A Cl atom (in Cl3Ti; bonded to Ti, and to Mg of the surface) of the adsorbed product of the step TiCl4 → TiCl3* + Cl* on clean (100)-oriented MgO surface (adsorption density 0.71 nm⁻²) was studied in r2SCAN+rVV10 (remark: the product may have lower forms), where its d_Cl-Ti equals 2.41 Å, its Cl–Mg bond length to the surface equals 2.60 Å and its z coordinate relative to the highest non-hydrogen atom of the slab without adsorbate equals 2.6 Å.
Ge dangling bond back-bonded to three Ge atoms, plus added NH2, near the GeO2/Ge(001) interface (in the germanium, 0.8 Å away from interface 1) was studied in r2SCAN (remark: one site in one model; the site was built around H, so may be tight; a lower structure may be missing; not checked against measurements), where its free-radical NH2 binding energy (positive for binding), total charge 0 unchanged equals 2.69 eV, its E_bind (> 0 for bound) with respect to free NH2•, EF at VBM(Ge) equals 2.55 eV, its binding energy (positive if bound) relative to a free NH2 radical, Fermi level at mid-gap of Ge equals 2.42 eV and its energy to remove the bound NH2 as a free radical, with EF at the CBM of Ge equals 2.29 eV.
An In atom (with a share of the trapped electrons; neighbours O at 2.08, 2.13, 2.27 and 2.44 Å; nearest metal In at 2.90 Å; 1.73 Å from the defect) at an O vacancy (charge 0; the missing O was bonded to 3 In; nearest metals In at 1.7 Å, In at 2.1 Å, In at 2.5 Å, In at 3.1 Å and In at 3.1 Å) in non-crystalline In–Ga–Zn oxide with [In]:[Ga]:[Zn] = 4:1:1 was studied in HSE06 on r2SCAN geometries (remark: such values missed their lab check, which had only other elements; a learned potential made the glass; it may ionize in a larger cell), where its indium-115 quadrupolar coupling C_Q equals 233 MHz and its EFG asymmetry parameter η equals 0.29.
Within rev-vdW-DF2, the band of the bend of CH bonded to two C and Ir (mixed with the C-C stretch of CH bonded to two C and Ir; the highest in wavenumber of 5 such; 2 modes per cell) at the reacting site after the step RuCp2 → Ru(C5H5)* + C5H5* on bare Ir(111) (1.0 nm² cell) (remark: not checked against measurements; the product may have lower forms) is found to have an IR intensity per cell from the dynamic dipole normal to the surface of 0.1 km/mol.
The Sn-S pair (Sn_{Hf}–S_{O}) in m-HfO2 (charge +1, spin 1/2, on the O site with 3 Hf at a mean 2.08 Å, about C1 symmetry, nucleus: O with 3 Hf at 2.08 to 2.14 Å, 2.97 Å from the atom with the most spin) was studied in PBEsol on HSE06 geometries (remark: this charge is never the stable one), where its a_iso(¹⁷O) equals -4.88 MHz, its ¹⁷O anisotropic HFCC A_aniso (A∥ = A_iso + 2A_aniso) equals -5.09 MHz, its ¹⁷O quadrupolar coupling constant CQ equals 1.62 MHz and its spin density integrated over the atom's Voronoi cell equals 0.035 electrons.
Within HSE06 ΔSCF on r2SCAN+rVV10 geometries, a C atom (in C3H9Si; bonded to 3 H and Si; one of 3 alike) of reacted SiHMe3 (split into C3H9Si (on O) and OH (with O from the slab, with no bond to the surface)) on clean (111)-oriented Cu2O surface (adsorption density 0.81 nm⁻²) (remark: its lab check passed, but had no case like this; another termination may be more stable; the surface is metastable, as it has a lower form; includes a rearrangement of the slab; other products may be lower) is found to have a binding energy Eb of the carbon 1s level with respect to the vacuum level of the surface without adsorbates (calibrated to one measured line) of 289.54 eV.
Within HSE06, Cd on Al's site in GaAl3P4 (space group P-43m) (an ordered alloy, with the pure elements as reservoirs) (remark: not checked against measurements) is found to have a formation energy ΔEf with the Fermi level at the center of the bandgap of 1.77 eV, a most stable charge state with the Fermi level at midgap of -1 e and an E_form at the VBM (q = -1) of 2.92 eV.
Within HSE06 on r2SCAN geometries, an O atom (bonded to 1 In and 3 Zn; 2.80 Å from the defect) at an O vacancy holding two H (charge 0; as two H on metals; the missing O was bonded to 1 Ga and 3 Zn; nearest metals Zn at 1.7 Å, Zn at 2.0 Å, Ga at 2.3 Å, Zn at 2.9 Å and Ga at 3.2 Å) in non-crystalline In–Ga–Zn oxide with [In]:[Ga]:[Zn] = 1:3:2 (remark: such values missed their lab check; a learned potential made the glass) is found to have a nuclear quadrupole coupling constant C_Q of ¹⁷O of -3.25 MHz.